Task: estimate the r2SCAN meta-GGA result for the (103) tetragonal cerium cobalt germanide CeCo₂Ge₂ surface (I4/mmm) (Co-terminated, with Ge beneath).
Answer: E_vac − E_F 4.11 eV

Task: estimate the r²SCAN with HSE06 band edges result for a magnesium substitutional on yttrium (Mg_Y) in cubic sodium yttrium ruthenium hydride NaYRuH₆ (F4̄3m) (remark: further charges may be stable).
Answer: unpaired electron number in the q = +3 state 0.00, unpaired electron number in the q = +2 state 1, unpaired electron number in the q = +1 state 0.00 and unpaired electron number in the q = -1 state 0.00

Task: estimate the r2SCAN meta-GGA result for the (11-20) surface of Ca3Ir(CN)3 (P63/m) (ending in N (out of CN) over Ca (out of CaC), N, C (out of CaC), Ca, C (out of CN) and CaN).
Answer: Δz of surface N (positive away from the slab center) 0.03 Å

Task: estimate the r²SCAN+rVV10 result for monoclinic SbSe₃Sn (P2₁/m).
Answer: monolayer thickness between outermost atomic centers 6.82 Å, centre-to-centre layer separation in the crystal 9.66 Å and minimum interlayer atom–atom distance 3.67 Å

Q: What does r2SCAN meta-GGA give for the (011) orthorhombic calcium vanadium oxide CaV₄O₁₀ surface (Pmm2) (terminated by half a plane of O, with VO and O beneath)?
A: The E_vac − E_F is 6.32 eV.

Q: What does r2SCAN meta-GGA give for the (100) monoclinic CCrMoSi₂Y₂ surface (Cm) (Si-terminated, with Mo beneath)?
A: The E_vac − E_F is 4.27 eV.

Q: What does HSE06 hybrid DFT give for the (011) surface of SrSnSiS4 (P21/m) (ending in SnS2 over SrS, from the bulk band edges)?
A: The valence band maximum below the vacuum level is 6.04 eV.

Task: estimate the HSE06 hybrid DFT result for Sr on La's site next to a vacancy of La in hexagonal La2O3 (P-3m1) (remark: the host may rearrange around Sr_La–v_La(-2)).
Answer: total magnetization for charge state q = -2 0 μ_B

Q: What does HSE06 hybrid DFT give for the (3-2-12) surface of Ba7Nb(BO3)6 (R-3) (ending in O over 2 O, from the bulk band edges)?
A: The electron affinity χ is 1.40 eV.

Q: What does HSE06 hybrid DFT give for F vacancy in Sc(TeO3)F (Pnna) (remark: further charges may be stable)?
A: The (+1/-1) thermodynamic transition level above the valence band edge is 3.43 eV and the (+1/-1) thermodynamic transition level below the conduction band edge is 1.16 eV.

Q: What does HSE06 hybrid DFT give for the (001) tetragonal ordered Ge₀.₇₅Si₀.₂₅ surface (P4̄m2) (Ge-terminated, with Si beneath, from the bulk band edges)?
A: The electron affinity χ is 3.96 eV.

Q: What does r²SCAN with HSE06 band edges give for a lithium substitutional on magnesium (Li_Mg) in hexagonal magnesium molybdenum oxide Mg₂Mo₃O₈ (P6₃mc) (Wyckoff position 2b at (1/3, 2/3, 0), growth conditions that minimize the defect formation energy)?
A: The defect formation energy E^f for a mid-gap Fermi level is 0.57 eV.

Q: What does r²SCAN with HSE06 band edges give for an oxygen substitutional on sulfur (O_S) in sphalerite (SZn) (defect formation energy minimized over growth conditions)?
A: The defect formation energy ΔH_D,q (q = 0, E_F = E_V) is 0.65 eV and the defect formation energy ΔH_D,q (q = -1, E_F = E_V) is 4.16 eV.

Task: estimate the DD-RSH-CAM result for a hydrogen interstitial (Hᵢ) in tetragonal O₈SiZr₃ (I4̄2m).
Answer: (+1/-1) thermodynamic transition level above the valence band edge 4.97 eV and (+1/-1) thermodynamic transition level below the conduction band edge 1.77 eV

Q: What does HSE06 hybrid DFT give for the complex formed by a silicon substitutional on zirconium and an oxygen vacancy defect (Si_Zr–Vac_O) in monoclinic O₂Zr?
A: The binding energy E_b for Si_Zr⁰ + Vac_O⁺² -> (Si_Zr–Vac_O)⁺² (positive if bound) is 1.11 eV, the binding energy E_b for Si_Zr⁰ + Vac_O⁰ -> (Si_Zr–Vac_O)⁰ (positive if bound) is 0.73 eV and the binding energy E_b for Si_Zr⁻¹ + Vac_O⁰ -> (Si_Zr–Vac_O)⁻¹ (positive if bound) is 0.94 eV.

Task: estimate the DD-RSH-CAM result for a bismuth antisite on the gallium site (Bi_Ga) in triclinic bismuth gallium oxide Bi₂₅GaO₃₉ (P1) (remark: further charges may be stable).
Answer: (+2/+1) thermodynamic transition level above the valence band edge 1.75 eV, (+2/+1) thermodynamic transition level below the conduction band edge 2.29 eV, (+1/0) thermodynamic transition level above the valence band edge 2.05 eV and (+1/0) thermodynamic transition level below the conduction band edge 2.00 eV

Task: estimate the r²SCAN with HSE06 band edges result for Co on Zn's site in ZnSc2O4 (Fd-3m) (remark: further charges may be stable).
Answer: emission bandwidth at 300 K for electron capture by a center of charge +1 0.67 eV

Task: estimate the HSE06 hybrid DFT result for a nickel substitutional on hafnium (Ni_Hf) in tetragonal HfO₃Sr (remark: The perfect crystal gains by a distortion that a defect or a carrier set off in another calculation, so it is probably unstable at 0 K, and these numbers are for the undistorted form).
Answer: (-2/-3) thermodynamic transition level above the valence band edge 5.71 eV and (-2/-3) thermodynamic transition level below the conduction band edge 0.01 eV

Task: estimate the r2SCAN meta-GGA result for the (101) tetragonal intermetallic FePd₃Pt₄ surface (I4/mmm) (terminated by half a plane of Fe, with Pt beneath).
Answer: E_vac − E_F 4.95 eV

Task: estimate the r²SCAN with HSE06 band edges result for a copper vacancy defect (Vac_Cu) in orthorhombic sodium copper hydride Na₂CuH₃ (Cmce) (atomic chemical potentials pinned by the products of host decomposition) (remark: further charges may be stable).
Answer: defect formation energy E^f for a mid-gap Fermi level 0.75 eV

Q: What does r²SCAN+rVV10 give for the (103) surface of Ba4Bi2O (I4mm) (ending in Bi over 2 Ba, from the bulk band edges)?
A: The electron affinity χ is 3.29 eV.

Q: What does r²SCAN+rVV10 give for the (110) monoclinic As₂BRb₃ surface (C2/c) (RbAs-terminated, with Rb beneath)?
A: The Δz of surface As (positive away from the slab center) is -0.30 Å and the Δz of surface Rb (positive away from the slab center) is 0.09 Å.

Q: What does r2SCAN meta-GGA give for In migration by the vacancy mechanism in CoSi2 (Fm-3m) (fluorite-type, on Co's site, paired with a vacancy of Co)?
A: The migration barrier for 3D diffusion is 3.21 eV.

Task: estimate the r2SCAN meta-GGA result for the (010) orthorhombic scandium chromium iridium oxide Sc₂CrIrO₈ surface (Cmmm) (terminated by 2 O, with Sc₂CrIrO₄ beneath).
Answer: average surface stress (f_xx + f_yy)/2 (positive in tension) 1.7 N/m

Q: What does r²SCAN with HSE06 band edges give for a hydrogen interstitial (Hᵢ) in cubic HfO₈W₂ (defect formation energy minimized over growth conditions)?
A: The defect formation energy ΔH_D,q (q = +1, E_F = E_V) is -2.63 eV, the defect formation energy ΔH_D,q (q = 0, E_F = E_V) is 1.47 eV and the defect formation energy ΔH_D,q (q = -1, E_F = E_V) is 5.76 eV.

Task: estimate the r2SCAN meta-GGA result for the (101) chalcopyrite CuGaSe₂ surface (I4̄2d) (Cu-terminated, with Se and Cu beneath, from the bulk band edges).
Answer: valence band maximum below the vacuum level 5.00 eV

Task: estimate the r²SCAN+rVV10 with HSE06 band edges result for an iodine substitutional on tellurium (I_Te) in orthorhombic gallium telluride Ga₂Te₅ (Cmc2₁) (Wyck. 4a, frac. coords. 0 0.14 0.57, most defect-favoring growth limit).
Answer: defect formation energy ΔH_D,q (q = +1, E_F = E_V) 0.48 eV, defect formation energy ΔH_D,q (q = 0, E_F = E_V) 1.71 eV and defect formation energy ΔH_D,q (q = -1, E_F = E_V) 2.56 eV

Q: What does r2SCAN meta-GGA give for the (110) tetragonal intermetallic YHfRh₂ surface (P4/mmm) (YHfRh₂-terminated, with YHfRh₂ beneath)?
A: The average surface stress (f_xx + f_yy)/2 (positive in tension) is 4.0 N/m.

Task: estimate the r2SCAN meta-GGA result for a neutral Ag vacancy in Ag3PO4 (P-43n) (Ag-rich).
Answer: ΔE_f without atomic relaxation 0.90 eV

Q: What does r2SCAN meta-GGA give for the (311̄) monoclinic magnesium gallium fluoride MgGa₂F₆ surface (C2/c) (terminated by half a plane of F, with F, half a plane of F and F beneath)?
A: The Δz of surface F (positive away from the slab center) is -0.96 Å.

Task: estimate the r²SCAN with HSE06 band edges result for the gallium self-interstitial (Gaᵢ) in CuPt-ordered In₀.₅Ga₀.₅P (remark: further charges may be stable).
Answer: unpaired electron number in the q = +3 state 0.00, unpaired electron number in the q = +2 state 1 and unpaired electron number in the q = +1 state 0.00

Q: What does r2SCAN meta-GGA give for the (001) surface of Ba(PF6)F (P-1) (ending in half a plane of F over F and F)?
A: The Δz of surface F (positive away from the slab center) is 0.03 Å.